Computed values

We ran ωB97X-D3(BJ) on gaseous WF5(OtBu)⁺ (doublet, cation of: (tert-butoxo)pentafluorotungsten) (remark: the ion is at best metastable) and found that its Hirshfeld charge on the W atom is 1.03 e, its least positive Hirshfeld charge on one F atom is -0.16 e, its most positive Hirshfeld charge on one F atom is -0.10 e, its Hirshfeld charge on the tert-butoxo ligand is 0.62 e, its Hirshfeld spin population on the W atom is 0.01 and its lowest Hirshfeld spin population on one F atom is 0.00.

When the gas-phase dissociation HfCp2Br → HfCpBr + Cp is calculated with ωB97M-V//ωB97X-D3(BJ) (remark: not checked against measurements; a ground state's spin is unsure; spin-contaminated), the bond dissociation energy at 0 K is 4.56 eV.

We ran HSE06 on r²SCAN+rVV10 geometries on In in place of Hf at the 180° domain wall on (010) in polar orthorhombic (Pca21) Hf0.5Zr0.5O2 (with the tetragonal pattern reversed and the polar layers in register, which is locally Pbca, cations ordered in planes that alternate along c, charge -1, defect at (0, 0, 0) of the non-polar parent's cell, one defect per 53 Å² of wall, wall moving with oxygen crossing the cation plane) (remark: not checked against measurements; uncorrected for its images' field, which can attract the wall) and found that its barrier for the wall to step through the defect (easier direction) is 0.974 eV, its barrier for the wall to step through the defect (harder direction) is 0.997 eV, its highest overall climb for the wall to pass the defect (easier direction) is 0.974 eV and its highest overall climb for the wall to pass the defect (harder direction) is 0.997 eV.

When the loss of H⁺ and H2O from [Ba(HO2)(H2O)8]⁺ to give [Ba(HO2)(OH)(H2O)6] in water (ligand, in any protonation state: peroxide) is calculated with ωB97M-V/SMD//B3LYP-D4 with no outer waters and a literature proton hydration energy (remark: this method missed its lab check; the method's mean absolute error on like measurements is 4.1 log units), the pKa at 25 °C is 14.9 and the standard Gibbs energy of reaction at 25 °C is 84.8 kJ/mol.

When the reaction Cl(g) → Cl(surface) on Cl-saturated Si(111) (one Cl bonded to each top Si atom) after 6.9 Cl per nm² has been adsorbed (cell area 1.15 nm²) is calculated with HSE06//r²SCAN+rVV10 (remark: r2SCAN+rVV10 missed its lab check on metals; a rebuilt layer, which a real surface needn't reach), the mean reaction energy (from zero up to this coverage) is -2.37 eV.

When H_i defect in amorphous In-Ga-Zn oxide, cation ratio In:Ga:Zn = 1:3:6 (model 8 (154 atoms/cell)) is calculated with HSE06 + transition-state theory with r²SCAN prefactors (remark: a learned potential made the glass; the activation energy is too high, to judge by measurements), the log10 of the defect's diffusivity in cm²/s (charge +1, at 100 °C) is -17.4, the log10 of the defect's diffusivity in cm²/s (charge +1, at 200 °C) is -13.9, the log10 of the defect's diffusivity in cm²/s (charge +1, at 300 °C) is -11.7 and the log10 of the defect's diffusivity in cm²/s (charge +1, at 400 °C) is -10.1.

When gaseous Mn(CO) (name: carbonylmanganese) is calculated with ωB97M-V//ωB97X-D3(BJ), the change in the cation's energy on relaxing from the neutral's geometry is -0.45 eV.

We ran rev-vdW-DF2 on an adatom of Au on free-standing monolayer MoS2 (2H) under 2% biaxial compression (remark: such values missed their lab check) and found that its transition level above valence band (+1/0) is 0.23 eV, its transition level below conduction band (+1/0) is 1.58 eV, its transition level relative to the vacuum level (+1/0) is -5.84 eV, its transition level above valence band (0/-1) is 1.54 eV, its transition level below conduction band (0/-1) is 0.27 eV and its transition level relative to the vacuum level (0/-1) is -4.52 eV.

When tetragonal (P4mm) PbTiO3(001) sandwiched between VO2-terminated SrVO3(001) electrodes under short-circuit conditions (17 cation planes thick, ending in PbO, cubic perovskite SrVO3 strained to fit the film, abrupt single-domain model, at the interface that the polarization points away from) is calculated with r²SCAN+rVV10 (remark: not checked against measurements), the areal density of contacts from the film's O to the electrode's V is 6.6 per nm², the shortest length of contacts from the film's O to the electrode's V is 1.77 Å, the mean length of contacts from the film's O to the electrode's V is 1.77 Å, the areal density of contacts from the film's Pb to the electrode's V is 26.6 per nm², the shortest length of contacts from the film's Pb to the electrode's V is 3.46 Å and the mean length of contacts from the film's Pb to the electrode's V is 3.46 Å.

We ran r²SCAN+rVV10 on an adatom of Sb on free-standing pentagonal monolayer PdSe2 (remark: such values missed their lab check) and found that its transition level above valence band (+1/0) is 0.26 eV, its transition level below conduction band (+1/0) is 1.35 eV, its transition level relative to the vacuum level (+1/0) is -5.35 eV, its transition level above valence band (0/-1) is 1.34 eV, its transition level below conduction band (0/-1) is 0.27 eV and its transition level relative to the vacuum level (0/-1) is -4.27 eV.

When the vacancy-vacancy pair (V_{Al}–V_{O}) in θ-alumina in C2/m, monoclinic (charge 0, spin 1/2, on the Al site with 4 O at a mean 1.77 Å and the O site with 3 Al at a mean 1.83 Å, about Cs symmetry, nucleus: Al with 4 O at 1.75 to 1.81 Å, 3.13 Å from the atom with the most spin, mean of 2 alike) is calculated with PBEsol on HSE06 geometries, the quadrupole coupling eQVzz/h of ²⁷Al is 5.68 MHz and the net spin on the atom (in its Voronoi cell) is -0.001 electrons.

We ran r2SCAN on an O atom (bonded to 2 In and 1 Zn; 3.45 Å from the defect) at an O vacancy holding one H (charge +1; as H on metal; the missing O was bonded to 2 Ga and 2 Zn; nearest metals Zn at 1.7 Å, Ga at 1.7 Å, Ga at 2.3 Å, Zn at 2.6 Å and Zn at 3.6 Å) in InGaZnO4 with an amorphous structure (remark: not checked against measurements; a learned potential made the glass; without the cell's charged background, about 0.2 eV higher per unit of positive charge; with the core hole its sign may differ) and found that its initial-state O 1s binding-energy shift (relative to its element's mean in the defect-free film) is -0.87 eV and its initial-state O 1s binding-energy shift (relative to the same atom without the defect) is -0.09 eV.

We ran PBEsol on a free-standing 1.06 nm thick (10-10) film of cobalt in P63/mmc, hexagonal (10 atomic planes, both surfaces ending in Co 0.71 Å above the adjacent plane as cut) and found that its density of states at the Fermi level is 0.827 states/(eV atom).

When the gas-phase dissociation C2F3Br⁻ → C2F3⁻ + Br (parent molecule: bromotrifluoroethylene) is calculated with ωB97M-V//ωB97X-D3(BJ) (remark: not checked against measurements), the dissociation energy at 0 K is 1.68 eV.

When NH adsorbed on Al/Rh-terminated RhAl(110) (A = 1.01 nm²) is calculated with RPBE//rev-vdW-DF2 (remark: not checked against measurements; the surface itself rearranges; may be far too high, as forms that rebuild the surface were set aside), the mean formation energy per adsorbate (13.8 per nm², against NH3(g) and H2(g)) is 0.99 eV.

We ran r²SCAN+rVV10 on the removal of one surface atom as Ni(g) on NiAl(110) slab, initially bare, with N surface coverage of 13.0 atoms per square nanometre (cell area 0.92 nm²) (remark: not checked against measurements; a rebuilt layer, which a real surface needn't reach; an upper bound) and found that its removal energy (at the easiest site found, with any ligands taken from the surface) is 4.93 eV.